CaGdZn2Ge2 (P-3m1) by DFT-r2SCAN → calculated density 6.17 g/cm^3, cohesive energy per atom 3.46 eV per atom, density of states at the Fermi level 0.289 per eV per atom
Fe3Co5B2 (P4/mbm) by DFT-r2SCAN → maximum local moment m<sub>max</sub> 3.19 Bohr magnetons, saturation magnetic polarisation J<sub>s</sub> 1.77 T, Fermi-level spin polarization magnitude 34 %, energy change from FM to the most stable non-FM ordering 148 meV per magnetic atom
Al(OH)F<sub>2</sub> (I4<sub>1</sub>22, tetragonal) by DFT-PBE → mean atomic volume 12.2 A^3/atom
FeO (C2/c, monoclinic) by r2SCAN+U → ΔH<sub>f</sub> -1.35 eV per atom; vs measured: FeO (Fm-3m): formation enthalpy -266.52 kJ/mol (298 K)
Ba2SbCl (R-3m) by r2SCAN+rVV10 → mean atomic volume 38.9 A^3/atom
CuFeF<sub>6</sub> (P2<sub>1</sub>/c, monoclinic), transition: Curie by PBE+U linear response, mean field → mean-field T<sub>C</sub> from linear-response exchange parameters 788 K
Cs<sub>2</sub>S<sub>2</sub>O<sub>7</sub> (Imm2, orthorhombic) by DFT-r2SCAN → mean atomic volume 20.4 A^3/atom
Bi<sub>2</sub>CoCrO<sub>6</sub> (R3, rhombohedral) by DFT-r2SCAN → mean atomic volume 11.5 A^3/atom
YO(OH) (Pm, monoclinic) by r2SCAN+rVV10 → ΔH<sub>f</sub> -2.90 eV per atom
RbLi2SbS4 (I-42m) by DFT-r2SCAN → magnetization M 0.00 μB per atom
KMnCrSe<sub>2</sub> (I-4m2, tetragonal), transition: Curie by r2SCAN linear response → mean-field T<sub>C</sub> from linear-response exchange parameters 1506 K, Curie-Weiss temperature from linear response -2391 K, energy width of the spin-wave dispersion from a linear-response (LR) calculation 186 meV
SrY2Te4 (P2/m) by DD-r2SCANH with spin-orbit coupling → calculated band gap E<sub>g</sub> 1.43 eV
NaHgSBr (Pmma, orthorhombic) by DFT-PBE → magnetization M 0.00 μB per atom
HgS (P6<sub>3</sub>/mmc, hexagonal) by DFT-PBE → magnetization M 0.00 μB per atom
Pt<sub>3</sub>Si (I4/mcm, tetragonal) by DFT-r2SCAN → calculated density 17.29 g/cm^3, cohesive energy per atom 5.92 eV per atom, density of states at the Fermi level 0.195 per eV per atom; vs measured: Pt3Si (phase not stated): density 17.549 g/cm³ (X-ray)
U<sub>3</sub>TiSb<sub>5</sub> (P6<sub>3</sub>/mcm, hexagonal) by DFT-r2SCAN → mean atomic volume 25.6 A^3/atom